DFT results

| Crystal | Space group | Case | Theory | Remark | Result |
|---|---|---|---|---|---|
| HfO2 | Pca21 | interstitial O, charge +1, spin 1/2, about C1 symmetry, nucleus: O with 3 Hf at 2.06 to 2.16 Å, 3.38 Å from the atom with the most spin | HSE06 | this charge is never the stable one; the electron may be partly the host's own | oxygen-17 hyperfine interaction tensor eigenvalue closest to zero -0.42 MHz; ¹⁷O A-tensor eigenvalue of intermediate magnitude -0.46 MHz; principal component of A(¹⁷O) with the largest absolute value -12.4 MHz; A_iso^core(¹⁷O) 3.15 MHz |
| amorphous indium gallium zinc oxide (In:Ga:Zn = 2:1:1 in atomic ratio) with interstitial oxygen | - | peroxide dumbbell when relaxed at charge 0, O–Ga 2.01 Å and O–In 2.18 Å at one end, O–In 2.20/2.21/2.60 Å at the other, ε_F at CBM, vs. ½O2 | r2SCAN | a learned potential made the glass; not checked against measurements, and a related check on crystals missed; a single hole may be bound too weakly; one site in one model | energy of formation for charge state -1 0.40 eV |
| interstitial B at the Σ5 (210)[001] symmetric tilt grain boundary in L12 Al3Sc | - | one solute atom per 1.12 nm² | PBEsol | not checked against measurements | Rice-Wang change in work of separation per solute atom, solute at its most stable site on either fracture surface (negative if embrittling) 0.06 eV |
| InGaZnO4 (amorphous, low density, 5.24 g/cm³) | - | O atom (neighbours Ga at 1.85 Å (which has 4 O), Zn at 1.94 Å (4 O), In at 2.15 Å (4 O); 2.47 Å from the defect) at an O vacancy (charge +2; the missing O was bonded to 1 In, 1 Ga and 1 Zn; nearest metals In at 2.3 Å, Zn at 2.4 Å, Ga at 2.8 Å, In at 3.1 Å and Ga at 3.4 Å) | LAK ΔSCF on r²SCAN geometries | not checked against measurements; a learned potential made the glass; without the cell's charged background, about 0.2 eV higher per unit of positive charge | O 1s chemical shift in binding energy, referenced to the average of all O sites in the defect-free film 0.90 eV |
| isolated system of one neutral lithium atom and one neutral beryllium atom | - | lowest electronic state obtained, classical binary collision, repulsive part of the potential only, energy in the centre-of-mass frame | scalar-relativistic LDA | not checked against measurements | σ_m at 100 eV 0.680 Å²; σ_m at 300 eV 0.266 Å²; σ_m at 1000 eV 0.0687 Å² |
| pristine copper (111) substrate | - | O atom (bonded to S, and to Cu of the surface) of intact adsorbed SO2, surface concentration Γ = 1.14 nm⁻² | r²SCAN+rVV10 | - | internuclear distance of the oxygen-sulfur bond 1.53 angstrom; O–Cu(surf) bond length 2.02 angstrom; height z (z = 0 at the top heavy atom of the adsorbate-free surface) 2.0 angstrom |
| polar orthorhombic HfO2 doped with 3.12% Ca (cation-site basis) with both compensating (1.56%) and uncompensated (1.56%) vacancies on the O sites | - | zero stress, one Hf31CaO62 SQS supercell, coherent switching, oxygen moving across the cation planes, Pbcm pathway | r2SCAN | the same calculation in r2SCAN+rVV10 missed its lab check; real films switch at far lower fields | homogeneous-switching coercive field from the path's steepest slope, forward 19.1 MV/cm; intrinsic E_c from the steepest slope of the path (backward) 19.3 MV/cm |
| isolated system of one neutral zinc atom and one neutral iridium atom | - | spin treatment: unrestricted, state: lowest found | scalar-relativistic r²SCAN | - | net number of unpaired spins at a separation of 0.8 Å 1; net number of unpaired spins at a separation of 0.9 Å 1; net number of unpaired spins at a separation of 1 Å 1; net number of unpaired spins at a separation of 1.1 Å 1; net number of unpaired spins at a separation of 1.2 Å 1; net number of unpaired spins at a separation of 1.3 Å 1 |
| a-InZnO (In:Zn = 1:2) | - | Zn atom (bonded to 4 O; 3.90 Å from the defect) at an O vacancy holding two H (charge 0; as two H on metals; the missing O was bonded to 4 In; nearest metals In at 2.3 Å, In at 2.6 Å, In at 2.6 Å, In at 2.8 Å and Zn at 3.0 Å) | r2SCAN | such values missed their lab check; a learned potential made the glass | ⁶⁷Zn quadrupolar coupling constant C_Q 14.4 MHz; electric field gradient asymmetry parameter 0.85 |
| gas-phase ion-pair formation e⁻ + AlMe2(OSiH3) → AlMe(OSiH3)⁺ + CH3⁻ + e⁻ | - | - | B2GP-PLYP-D3(BJ)//ωB97X-D3(BJ) | not checked against measurements | thermodynamic energy threshold E_thr at 0 K 9.98 eV |
| beta-Si3N4 | P63/m | O on N's site, on the N site with 3 Si neighbours at a mean 1.73 Å, net spin 0 μB at charge +1 and 1 μB at charge 0 | r²SCAN + one-dimensional multiphonon theory with HSE06 coupling | one charge is never the lowest (negative U); one vibration describes it poorly; such values missed their lab check badly, and real capture can be far faster | direct non-radiative multiphonon capture cross-section for holes at 300 K, defect initially in charge state 0 8.5e-19 cm² |
| methylated a-SiO2 (SiOCH model) with 2.8 Si-CH3 and 1.4 OH per nm² | - | reaction [C4H7O2]* + Ru(tmm)(CO)3 → [C4H7O2]Ru(tmm)(CO)2* + CO (Ru(tmm)(CO)3 = tricarbonyl(trimethylenemethane)ruthenium) at a full inhibitor layer of butanoic acid (bound by nPrCOOH + OH* → C4H7O2* + H2O; 0.7 per nm²), supercell area 1.45 nm², p_gas = 10 Pa | transition-state theory on HSE06-D3(BJ)//r²SCAN+rVV10 | not checked against measurements; an unconfirmed saddle; one patch of a glass that a learned potential made; the slab may have a lower form; with estimated vibrations | base-10 logarithm of the per-site net rate in s⁻¹ at 150 °C, assuming no competing reactions -17.6; base-10 logarithm of the per-site net rate in s⁻¹ at 250 °C, assuming no competing reactions -14.3; base-10 logarithm of the per-site net rate in s⁻¹ at 350 °C, assuming no competing reactions -12.1 |